| compound | space group | system | theory | remark | result |
|---|---|---|---|---|---|
| TaVWSi₆(010) surface | Fmm2 | 7.9 Å film | r²SCAN | - | calculated energy band gap 0.00 eV |
| MnGe₂Cl₆ | C2/m | - | DD-RSH-CAM | - | calculated maximum gap around the Fermi energy 5.442 eV; calculated highest occupied to lowest unoccupied eigenvalue gap 5.442 eV; largest single-site spin moment (m_max) 4.664 μB |
| Ba₈V₇O₂₂ | R-3m | - | r2SCAN+D3(BJ)-ATM | doubtful: the run may have ended in a false, metastable or unconverged electronic or spin state | density of states within about 0.4 eV of the Fermi energy 0.193 states/eV per atom; spin polarization near EF 87.42 % |
| MgVGe | P4/nmm | (100) surface, 5.7 Å film | GGA-PBEsol | - | net magnetic moment μ 0.18 μB per atom |
| trigonal Li₂ZrF₆(10-11) surface | - | 12.6 Å film | HISS | - | CBM depth below vacuum 2.54 eV |
| CrRhPtPd | Pm | - | r²SCAN | - | lattice parameter a 2.716 Å; length of lattice vector b 2.716 Å; lattice constant c 7.722 Å |
| Mg₂AuSn(110) surface | P4/mmm | 11.5 Å film | MS-B86bl | - | work function φ 3.93 eV |
| Ra₂TeF₂ | I4/mmm | Sb-on-Te substitution, 1 in 5 | GGA-PBEsol | doubtful: differences from other cells or methods may come from unequal k-meshes, smearings or other settings | largest single-site spin moment (m_max) 0.225 μB |
| CeZn₅ | P6/mmm | neutral interstitial H atom, 36-atom cell | GGA-PBEsol | doubtful | density of states within about 0.4 eV of the Fermi energy 1.598 states/eV per atom; spin polarization near EF 40.64 %; net μ_spin per cell 3.077 μB |
| In₂AlGa₃As₄Sb₂ | P1 | - | PET-OMAD-S (machine-learned potential) | - | volume per atom 26.4 Å³/atom |
| La₂YLuO₆ | P2₁/c | S-on-O substitution (site 2 of 3), 8.33% S | TASK | - | calculated maximum gap around the Fermi energy 5.154 eV; calculated highest occupied to lowest unoccupied eigenvalue gap 5.154 eV |
| elpasolite-type K₂LiFeF₆ | - | neutral Li vacancy defect, 40-atom cell | r²SCAN | - | net μ_spin per cell 19 μB; largest single-site spin moment (m_max) 4.164 μB |
| TaAgS2 | P63/mmc | (10-10) surface, 5.7 Å film | r²SCAN | - | work function φ 4.40 eV |
| SrLa₂Sn₂(100) surface | P4/mbm | 13.5 Å film | AM05 | - | density of states within about 0.2 eV of the Fermi energy 0.884 states/eV per atom |
| Cu₂In₂TeS₃ | C2 | - | PET-OMat-S (machine-learned potential) | - | isotropic aggregate VS 2.126 km s⁻¹; Debye characteristic temperature from elastic data 246.5 K |
| Nb8Fe | Fmmm | (001) surface, 6.8 Å film | HSEsol | - | work function φ 4.78 eV |
| Ru₂CoCuAl₂(110) surface | P4/mmm | 4.1 Å film | GGA-PBEsol | - | density of states within about 0.2 eV of the Fermi energy 1.230 states/eV per atom; spin polarization near EF -33.30 %; largest single-site spin moment (m_max) 0.989 μB |
| Ac2SiBr2 | - | neutral Br vacancy in a sheet, 35-atom cell | HISS | doubtful: the k-mesh, or the interpolation on it, may be too coarse | calculated maximum gap around the Fermi energy 0.761 eV |
| Rb2Cd2OSe2 | C2/m | neutral Cd vacancy, 28-atom cell, from the pure elements | MACE-MPA-0 (machine-learned potential) | - | energy of formation 2.21 eV |
| BaSrSI₂ | P1 | - | TM | doubtful: it includes the strain energy of another functional's geometry | enthalpy of mixing ΔH_mix from the R-3m end members Sr₂SI₂ and Ba₂SI₂ 5.998 meV atom⁻¹ |
| delafossite AgAlO₂ | R-3m | As-on-O substitution, 1 in 14 | HSE | - | substitution energy 7.24 eV |
| Sc₆IrAs₂ | P-62m | - | r²SCAN | - | lattice parameter a 7.355 Å; lattice constant c 3.884 Å; calculated density 5.584 g/cm^3; mean NN distance 2.794 Å; shortest interatomic distance 2.677 Å |
| Pt₃Ag₅ | R-3m | neutral interstitial H atom, 32-atom cell, Pt-rich | GGA-PBEsol | doubtful | energy of formation -0.15 eV |
| Al₅As₂P₂Sb | Imm2 | - | MACE-MPA-0 (machine-learned potential) | - | bulk elastic modulus 82 GPa |